Ca3Pm2UN6 (C2/m)
functional: HSE06
remark: 4f levels left out
computed smallest valence-to-conduction band separation at the same k-point: 2.56 eV
computed band gap including spin-orbit coupling: 2.33 eV
computed minimum direct band gap with spin-orbit coupling: 2.48 eV

CuCoS4 (P2/m)
functional: r²SCAN
position of the reflectivity dip: 670 nm
reflectance at the local minimum of the reflection spectrum: 21 %

Ca2LaAu2 (Pmmn)
functional: r²SCAN
bandwidth of hyperbolic dispersion: 0.00 eV
average imaginary part of the interband relative permittivity (800–2500 nm): 34

Sr3Sc2HfAs6 (C2/m)
functional: r²SCAN+rVV10
ε″ (interband, 0.5 eV): 11
ε″ (interband, 0.75 eV): 20
ε″ (interband, 1 eV): 10
ε″ (interband, 1.25 eV): 8.2
ε″ (interband, 1.5 eV): 11
ε″ (interband, 2 eV): 8.9

Sm3FeAlS7 (P63)
functional: r²SCAN
remark: 4f levels left out; 4f moments left out
pressure coefficient of the band gap dE_g/dP: -14.8 meV/GPa
computed band-gap deformation potential dE_g/d ln V: 0.97 eV
computed volume deformation potential of the minimum direct band gap: 0.30 eV
d ln M/d ln V: 0.15
bulk modulus under hydrostatic loading: 65.7 GPa

SrTh(BO3)2 (R-3)
functional: r²SCAN with spin–orbit coupling
r2SCAN-calculated gap including spin-orbit effects: 5.29 eV

Cs4InBr7 (C2)
functional: r²SCAN+rVV10
E_form: -1.7 eV atom⁻¹

Y2Cu2Zn (Immm)
functional: r²SCAN
compression modulus: 79 GPa

Ag6CdF12 (R-3)
functional: r²SCAN
principal EFG component V_zz at the Ag site: 10.3 ×10²¹ V/m²
EFG asymmetry parameter η at the Ag site: 0.50
principal EFG component V_zz at the Cd site: 2.20 ×10²¹ V/m²
EFG asymmetry parameter η at the Cd site: 0.00

La2RhSn6 (Amm2)
functional: r²SCAN
n(La 5d) per atom summed over filled states: 2.2
occupied La 5d band centre relative to E_F: -1.99 eV
n(La 4f) per atom summed over filled states: 0.1
occupied La 4f band centre relative to E_F: -1.33 eV
n(Rh 4d) per atom summed over filled states: 8.5
occupied Rh 4d band centre relative to E_F: -2.26 eV

Gd3Al2 (P42/mnm)
functional: r²SCAN
average Bader volume of Gd: 24.6 Å^3
average Bader volume of Al: 29.5 Å^3

CoIr3 (P63/mmc)
functional: r²SCAN
DOS at the Fermi level (SOC included): 0.90 per eV per atom
E_coh with spin-orbit coupling: 5.91 eV atom⁻¹